## GeSi3C3Sn (Cm), +2.25% biaxial strain in the (001) plane
PET-OMAD-S (machine-learned potential) results
total energy per atom referenced to zero strain: 11.71 meV/atom
average in-plane stress (tensile positive): 5.792 GPa

## wurtzite MgTe (P63mc), -2.4% biaxial strain in the (0001) plane
GGA-PBE results
total energy per atom referenced to zero strain: 8.046 meV/atom
average in-plane stress (tensile positive): -1.519 GPa

## ordered Al0.5InGa0.5O3 (R3), -4.5% biaxial strain parallel to (0001)
GGA-PBE results
total energy per atom referenced to zero strain: 57.72 meV/atom
average in-plane stress (tensile positive): -19.04 GPa

## Sr2TiNbO6 (P4/mmm), uniaxial strain ε = +1.2% along [001]
PET-MAD-S 1.6 (machine-learned potential) results
total energy per atom referenced to zero strain: 1.526 meV/atom
uniaxial stress σ (positive in tension): 3.232 GPa

## Co3Ni2Si10 (Immm), +3% biaxial strain in the (001) plane
GGA-PBEsol results
remark: doubtful
total energy per atom referenced to zero strain: 21.23 meV/atom

## CuBiTeSe (Pmc21), +2% biaxial strain parallel to (100)
GGA-PBE results
total energy per atom referenced to zero strain: 2.803 meV/atom
average in-plane stress (tensile positive): 0.823 GPa

## Ti4NiCu3Al4 (Pm), -1.5% biaxial strain in the (001) plane
PET-OMat-S (machine-learned potential) results
total energy per atom referenced to zero strain: 5.387 meV/atom
average in-plane stress (tensile positive): -4.090 GPa

## Nb6WC2N5 (P3m1), +1.5% (0001) biaxial strain, out-of-plane dimension fixed
PW91 results
remark: doubtful: it includes the strain energy of another functional's geometry
total energy per atom referenced to zero strain: -7.996 meV/atom

## fluorite-type NiSi2, -0.8% biaxial strain parallel to (110)
PET-OMAD-S (machine-learned potential) results
total energy per atom referenced to zero strain: 1.252 meV/atom
average in-plane stress (tensile positive): -1.839 GPa

## AlSi2O6 (C222), -1% biaxial strain parallel to (001)
MACE-MPA-0 (machine-learned potential) results
total energy per atom referenced to zero strain: 0.646 meV/atom
average in-plane stress (tensile positive): -0.650 GPa

## Mg6N2PSb (P4/mmm), -1.2% uniaxial strain along [110]
SevenNet-0 (machine-learned potential) results
total energy per atom referenced to zero strain: 0.652 meV/atom
uniaxial stress σ (positive in tension): -1.116 GPa

## SbVC2, nanosheet, ε_biax = +2.4% in plane
GGA-PBE results
total energy per atom referenced to zero strain: 17.28 meV/atom
avg. in-plane σ_2D (tension > 0): 4.855 N/m

## La3Ru8B6 (Fmmm), under +3.6% shear between [100] and [001]
PET-OMat-S (machine-learned potential) results
total energy per atom referenced to zero strain: 4.325 meV/atom
σ_shear: 2.685 GPa

## ScSnSe2I (I-4m2), uniaxial strain ε = +2% along [001]
DFT-LDA results
total energy per atom referenced to zero strain: 2.396 meV/atom
uniaxial stress σ (positive in tension): 1.231 GPa

## cubic RbZnF3, under +2.25% shear between [110] and [001]
GGA-PBEsol results
total energy per atom referenced to zero strain: 0.838 meV/atom
σ_shear: 0.859 GPa

## HfVO4 (Cmmm), uniaxial strain ε = -0.8% along [100]
SevenNet-0 (machine-learned potential) results
total energy per atom referenced to zero strain: 0.772 meV/atom
uniaxial stress σ (positive in tension): -2.676 GPa

## ordered Al0.5Ga0.5As (P-4m2), +1.6% biaxial strain parallel to (001)
GGA-PBE results
total energy per atom referenced to zero strain: 3.573 meV/atom
average in-plane stress (tensile positive): 1.616 GPa

## TiTaWCo9 (P3m1), uniaxial strain ε = -2.4% along [0001]
EAM (force field) results
total energy per atom referenced to zero strain: 6.160 meV/atom
uniaxial stress σ (positive in tension): -6.585 GPa

## ordered NiGe0.5Si0.5 (P21/m), -0.8% biaxial strain parallel to (100)
MACE-MPA-0 (machine-learned potential) results
total energy per atom referenced to zero strain: 0.852 meV/atom
average in-plane stress (tensile positive): -1.325 GPa

## LaZn2Pt3 (Cmmm), uniaxial strain ε = +1.6% along [010]
GGA-PBE results
total energy per atom referenced to zero strain: 1.335 meV/atom
uniaxial stress σ (positive in tension): 1.373 GPa

## Mo2GaC MAX phase (P63/mmc), +2.4% biaxial strain parallel to (0001)
GGA-PBEsol results
remark: doubtful
total energy per atom referenced to zero strain: 8.963 meV/atom

## HfSnPtSe6 (P3m1), uniaxial strain ε = -1% along [1-100]
DFT-LDA results
total energy per atom referenced to zero strain: 0.760 meV/atom
uniaxial stress σ (positive in tension): -1.081 GPa

## MgCo3Ni3Sn6 (Cmm2), +1.6% biaxial strain parallel to (001)
PET-OMat-S (machine-learned potential) results
total energy per atom referenced to zero strain: 5.391 meV/atom
average in-plane stress (tensile positive): 3.172 GPa

## GeSi2O6 (C2), +0.8% biaxial strain parallel to (001)
GGA-PBE results
total energy per atom referenced to zero strain: 0.175 meV/atom
average in-plane stress (tensile positive): 0.608 GPa

## lime (CaO), +3% (001) biaxial strain, out-of-plane dimension fixed
WC results
total energy per atom referenced to zero strain: 20.43 meV/atom
average in-plane stress (tensile positive): 7.297 GPa

## GaAlWO6 (P-421m), -0.5% biaxial strain in the (001) plane
SevenNet-0+D3(BJ) (machine-learned potential) results
total energy per atom referenced to zero strain: 0.545 meV/atom
average in-plane stress (tensile positive): -1.719 GPa

## GeSi4 (R3m), +2% uniaxial strain along [0001]
Tersoff (force field) results
total energy per atom referenced to zero strain: 4.172 meV/atom
uniaxial stress σ (positive in tension): 3.254 GPa

## TaSiAs (P4/nmm), -0.5% biaxial strain parallel to (001)
PET-OMAD-S (machine-learned potential) results
total energy per atom referenced to zero strain: 0.753 meV/atom
average in-plane stress (tensile positive): -1.531 GPa

## alpha-La2S3, +1% biaxial strain parallel to (001)
GGA-PBE results
total energy per atom referenced to zero strain: 1.914 meV/atom
average in-plane stress (tensile positive): 1.189 GPa

## Pb2NbRuO6 (P4/mmm), -2.25% (001) biaxial strain, out-of-plane dimension fixed
MACE-MPA-0 (machine-learned potential) results
total energy per atom referenced to zero strain: 17.32 meV/atom
average in-plane stress (tensile positive): -9.720 GPa

## GaAl2B3N6 (Cm), +1.5% [010] uniaxial strain, lateral dimensions fixed
PBE+D3(BJ) results
total energy per atom referenced to zero strain: 3.712 meV/atom
uniaxial stress σ (positive in tension): 9.043 GPa

## ordered Sn0.125Ge0.875 (Pmm2), +0.8% biaxial strain parallel to (001)
GGA-PBE results
total energy per atom referenced to zero strain: 1.137 meV/atom
average in-plane stress (tensile positive): 0.945 GPa